DFT results

| compound | space group | theory | result |
|---|---|---|---|
| AgCrS2 | Fd-3m | r2SCAN+rVV10 | ρ 5.46 g/cm^3; decomposition energy ΔE$_{d}$ (compound minus competing phases) 66 meV per atom; cohesive energy (E$_{coh}$) 3.94 eV atom⁻¹ |
| Eu$_{2}$HCl$_{4}$ | R$\bar{3}$m | r²SCAN | ρ 4.37 g/cm^3; decomposition energy ΔE$_{d}$ (compound minus competing phases) 21 meV per atom; cohesive energy (E$_{coh}$) 4.04 eV atom⁻¹ |
| KNaPo2 | P63/mmc | r2SCAN+rVV10 | ρ 5.04 g/cm^3; cohesive energy (E$_{coh}$) 2.47 eV atom⁻¹ |
| CrNi$_{2}$B$_{4}$ (chromium nickel boride) | P4$_{2}$/mmc | r²SCAN | ρ 6.43 g/cm^3; decomposition energy ΔE$_{d}$ (compound minus competing phases) 12 meV per atom; cohesive energy (E$_{coh}$) 5.66 eV atom⁻¹; DOS at the Fermi level 0.32 per eV per atom |
| U$_{3}$ZrN$_{4}$ (uranium zirconium nitride) | Pm$\bar{3}$m | r²SCAN | ρ 12.82 g/cm^3; decomposition energy ΔE$_{d}$ (compound minus competing phases) 41 meV per atom; cohesive energy (E$_{coh}$) 6.77 eV atom⁻¹; DOS at the Fermi level 0.63 per eV per atom |
| Mn3Cu4Au2Al3 | P-3m1 | r²SCAN | ρ 8.79 g/cm^3; decomposition energy ΔE$_{d}$ (compound minus competing phases) 46 meV per atom; cohesive energy (E$_{coh}$) 3.84 eV atom⁻¹; DOS at the Fermi level 0.33 per eV per atom |
| Ti$_{2}$Cu$_{2}$Eu$_{2}$Ba$_{2}$O$_{11}$ | P4/mmm | r²SCAN | ρ 6.83 g/cm^3; decomposition energy ΔE$_{d}$ (compound minus competing phases) 16 meV per atom; cohesive energy (E$_{coh}$) 5.76 eV atom⁻¹; DOS at the Fermi level 0.39 per eV per atom |
| Zr-Ag-Cd compound Zr$_{2}$AgCd | Fm$\bar{3}$m | GGA-PBE | ρ 7.90 g/cm^3; decomposition energy ΔE$_{d}$ (compound minus competing phases) 121 meV per atom; cohesive energy (E$_{coh}$) 3.92 eV atom⁻¹; DOS at the Fermi level 1.60 per eV per atom |